1. reaction Ru(EtCp)* → Ru* + (EtCp)* on Ru(10-15): rev-vdW-DF2 (remark: this method puts whole depositions too far uphill) energy change of the surface reaction, each species adsorbed on its own 0.40 eV
2. gas-phase reaction SiMe3(NHiPr) → SiMe3 + NHiPr: ωB97M(2)//PBE0-D3(BJ) (remark: not checked against measurements) BDE_298 435.5 kJ mol⁻¹
3. gas-phase reaction BiH2(NEtMe) → BiH + HNEtMe: PBE0-D3(BJ) magnitude of the imaginary vibrational frequency at the first-order saddle point 1391 1/cm, transition-state Bi-H bond length (bond being broken) 1.859 angstrom, transition-state Bi-N bond length (bond being broken) 2.295 angstrom, d(N-H) of the forming bond in the transition state 1.563 angstrom
4. amorphous Al₂O₃ film surface with an areal OH density of 7.2/nm², reaction O-H* + MoO2Cl2 → O-MoO2Cl* + HCl at a full inhibitor layer of butylphosphonic acid (bound by BuPO3H2 + OH* → PC4H10O3* + H2O; 5.4 per nm²), less one molecule per cell,, lateral cell area: 1.11 nm²: r2SCAN+rVV10 (remark: one patch of a glass that a learned potential made; the reference layer relaxed to a lower form; the slab has a lower form) q_B(reacting O, TS) from Bader charge analysis -1.38 e, q_B(reacting H, TS) from Bader charge analysis 0.40 e, q_B(reacting Mo, TS) from Bader charge analysis 2.66 e, q_B(reacting Cl, TS) from Bader charge analysis -0.42 e
5. tetragonal HfO₂:Gd,Ta (P42/nmc, 6.25% Gd and 6.25% Ta relative to all cations), stress-free, Hf₂₈Gd₂Ta₂O₆₄ SQS supercell, one configuration: HSE06 on r2SCAN+rVV10 geometries (remark: not checked against measurements; the tetragonal cell is distorted, and is tetragonal only on average; 4f levels left out) highest occupied level relative to that of the polar Pca2_1 phase, aligned at the anions -0.10 eV, conduction band edge relative to that of the polar Pca21 phase, with levels aligned at the anions 0.02 eV
6. MgO, In atom occupying a Mg lattice site (In_Mg): DD-RSH-CAM (remark: a lower state may be missing; the host's gap may be too wide; this method missed its lab check) trap level E_t − E_v (-1/+1) 7.39 eV, trap depth E_c − E_t (-1/+1) 1.14 eV
7. CH₃NH₂* → CH₃* + NH₂* on the Si-terminated (101̄1) surface of hexagonal MoSi₂: RPBE//rev-vdW-DF2 activation energy from the adsorbed reactant 2.24 eV, apparent activation energy relative to the gas-phase reactant 1.60 eV
8. α-cristobalite SiO2(101) with 4.9 NH2 per nm², full inhibitor layer of butanethiol (bound by BuSH + NH2* → C4H9S* + NH3), 1.63 nm² cell, 4.9 molecules per nm²: HSE06-D3(BJ)//r2SCAN+rVV10 (remark: r2SCAN+rVV10 missed its lab check on layers' densities and losses; the slab has a lower form; this layer may not form) mean reaction energy, ΔE_rxn, per molecule -0.32 eV, reaction energy of re-inserting the least stable molecule into the layer -0.37 eV
9. amorphous gallium-zinc oxide (1:2 Ga:Zn), O atom (bonded to 1 Ga and 3 Zn; 3.71 Å from the defect) at an O vacancy holding two H (charge +2; as one H on metal and a hydroxyl; the missing O was bonded to 2 Ga and 1 Zn; nearest metals Ga at 1.8 Å, Ga at 1.9 Å, Zn at 2.3 Å, Zn at 2.7 Å and Zn at 3.6 Å): HSE06 on r2SCAN geometries (remark: such values missed their lab check; a learned potential made the glass) ¹⁷O quadrupolar coupling constant C_Q 3.74 MHz
10. aqueous reaction H3FO6Si4 (SMILES F[Si]12O[SiH]3O[SiH](O[SiH](O3)O1)O2) + H2O → H5FO7Si4 (SMILES O[SiH]1O[SiH]2O[SiH](O1)O[Si](O)(F)O2), 1 mol dm⁻³ in pure water, undissociated forms, no explicit solvent: DLPNO-CCSD(T)/CBS//B3LYP-D4 plus ωB97M-V/SMD solvation (remark: checked against only a few measurements) reaction free energy at 25 °C -62.3 kJ mol⁻¹
11. the gas-phase ion-pair formation e⁻ + Ta(NtBu)(NMe2) → Ta(NtBu)⁺ + NMe2⁻ + e⁻: r2SCAN-D4//ωB97X-D3(BJ) (remark: not checked against measurements; a ground state's spin is unsure) thermodynamic energy threshold E_thr at 0 K 9.98 eV
12. dissociation of an isolated SbO₂F molecule into SbOF and O⁻ upon capture of a free electron: r2SCAN-D4//ωB97X-D3(BJ) (remark: not checked against measurements) thermodynamic energy threshold E_thr at 0 K 0.75 eV
13. a Ga dangling bond (backed by three N) with Si in place of the Ga near the interface of SiO2 on the polar faces of Al0.25Ga0.75N, 0.6 Å into the Al0.25Ga0.75N from interface 1, the metal face, (0001), of Al0.25Ga0.75N against SiO2: HISS (remark: one site in one model; the defect moves or rebonds away from this site; the same calculation in HSE06 missed its lab check) defect transition level (0/-2) above E_V of Al₀.₂₅Ga₀.₇₅N 4.57 eV
14. a 5-layer stack of MoS2 in AbA BcB CaC BcB AbA stacking, sites lettered from the bottom, anions in capitals: rev-vdW-DF2 with spin-orbit coupling (remark: not checked against measurements) vacuum-aligned VBM at Γ (upper-side vacuum) -5.435 eV, layer-projected weight of the valence band maximum (VBM) on layer 1 from the bottom 4 %, layer-projected weight of the valence band maximum (VBM) on layer 2 from the bottom 24 %, layer-projected weight of the valence band maximum (VBM) on layer 3 from the bottom 45 %, layer-projected weight of the valence band maximum (VBM) on layer 4 from the bottom 24 %, layer-projected weight of the valence band maximum (VBM) on layer 5 from the bottom 4 %
15. the reaction BOC(CF3)(CHC(CF3)(O))* → hfac* + B* on Ir(111), hfac: hexafluoroacetylacetonate: rev-vdW-DF2 (remark: the barrier may be too low, as DFT didn't follow the whole path; a much lower path may exist) breaking B-O bond distance at the TS 2.03 angstrom, rigid-slab imaginary frequency at the first-order saddle point, given as a positive number 14 1/cm, transition-state net Bader charge of the adsorbate -0.42 e, ZPE correction to the forward barrier -0.02 eV
16. 4H-SiC (P63mc), Rh on Si's site, on the hexagonal site of Si, net spin 0 μB at charge +1 and 1 μB at charge 0: r²SCAN (remark: this method missed its lab check) trap level E_t − E_v (0/+1) 1.27 eV, trap depth E_c − E_t (0/+1) 1.33 eV